First-principles data

gaseous HfCl3(OH), name: trichloro(hydroxo)hafnium / ωB97M-V//ωB97X-D3(BJ) (remark: not checked against measurements) / vertical ionisation energy (VIE): 11.66 eV / adiabatic ionization potential: 11.06 eV / EA_ad: 0.66 eV / anion VDE: 2.14 eV
gaseous IrOCl2, name: dichlorooxoiridium / CCSD(T)//ωB97X-D3(BJ) (remark: not checked against measurements) / vertical ionisation energy (VIE): 9.65 eV / adiabatic ionization potential: 9.58 eV / EA_ad: 2.80 eV / anion VDE: 3.25 eV
gaseous MoMeF, name: fluoro(methyl)molybdenum / r²SCAN-D4//ωB97X-D3(BJ) (remark: not checked against measurements) / vertical ionisation energy (VIE): 8.26 eV / adiabatic ionization potential: 8.14 eV / vertical electron affinity: 0.49 eV
gaseous RhCl4, name: rhodium tetrachloride / CCSD(T)//ωB97X-D3(BJ) (remark: not checked against measurements) / vertical ionisation energy (VIE): 10.13 eV / adiabatic ionization potential: 9.76 eV / vertical electron affinity: 4.12 eV / EA_ad: 4.75 eV / anion VDE: 5.12 eV
gaseous Sn(iPr)(NMe2)3, name: tris(dimethylamido)(isopropyl)tin / ωB97M-V//ωB97X-D3(BJ) (remark: not checked against measurements) / vertical ionisation energy (VIE): 7.47 eV / adiabatic ionization potential: 6.94 eV / EA_ad: 0.03 eV / anion VDE: 1.29 eV
gaseous Te(iPr)Cl, name: chloro(isopropyl)tellurium / PBE0-D3(BJ)//ωB97X-D3(BJ) (remark: not checked against measurements) / vertical ionisation energy (VIE): 8.06 eV / adiabatic ionization potential: 7.99 eV / vertical electron affinity: 0.43 eV / EA_ad: 1.50 eV / anion VDE: 2.53 eV
gaseous ScMe2(OH), name: hydroxodimethylscandium / ωB97M-V//ωB97X-D3(BJ) (remark: not checked against measurements) / vertical ionisation energy (VIE): 8.85 eV / adiabatic ionization potential: 8.16 eV / vertical electron affinity: 0.19 eV / EA_ad: 0.40 eV / anion VDE: 0.63 eV
gaseous TMCTS, name: 2,4,6,8-tetramethylcyclotetrasiloxane / B2GP-PLYP-D3(BJ)//ωB97X-D3(BJ) / vertical ionisation energy (VIE): 10.25 eV / adiabatic ionization potential: 9.33 eV